crystal  space group  system  theory  remark  result
YRe₄Si₂  P4₂/mnm  (001) facet, 10.3 Å thick film  HSE12s  -  density of states within about 0.2 eV of the Fermi level 0.365 states/eV per atom
Fe3Co2Ni2  R3m  (11-20) surface, 6.2 Å film  r²SCAN  -  density of states within about 0.2 eV of the Fermi level 0.743 states/eV per atom; spin polarisation near the Fermi level -60.83 %; largest spin moment on one atom 3.233 μB
Pd₂Au₅Ag₂  C2/m  -  PET-OMAD-S (machine-learned potential)  -  bulk modulus 156 GPa
Co₃PtNi₂  I4₁/amd  (001) facet, 10.5 Å thick film  SOGGA  -  density of states within about 0.2 eV of the Fermi level 1.298 states/eV per atom; largest spin moment on one atom 1.934 μB
CsVSe3  C2221  neutral Cs vacancy, 40-atom cell  vdW-DF3-opt2  -  computed gap between filled and empty levels 0.000 eV
Cr₂Mn  P3̄m1  (112̄0) facet, 9.8 Å thick film  r²SCAN  -  surface energy 3.45 J/m2
InGeTe₃  P2₁/m  (010) facet, 8.5 Å thick film  vdW-DF3-opt1  -  work function 5.20 eV
MnPt₃  P6₃/mmc  Cr_Mn center, 25% Cr-doped  HSE  -  density of states within about 0.4 eV of the Fermi level 0.547 states/eV per atom; spin polarisation near the Fermi level 9.94 %; net spin moment of the cell 21.4 μB; largest spin moment on one atom 4.375 μB
Al₂PN  Cm  (010) facet, 10.4 Å thick film  r²SCAN  -  ionization energy 5.86 eV
BiSbTe₃  C2/m  P_Te center (next to 4 Te), 8.33% P-doped  HSE  -  density of states within about 0.4 eV of the Fermi level 0.256 states/eV per atom
Hf₅ZrSi₃  Amm2  -  PET-MAD-S 1.6 (machine-learned potential)  -  transverse speed of sound in a polycrystal 2.668 km/s; elastic Debye temperature 330.8 K
La₂IrPd  Fm3̄m  (110) facet, 7.6 Å thick film  SOGGA  doubtful  density of states within about 0.2 eV of the Fermi level 0.617 states/eV per atom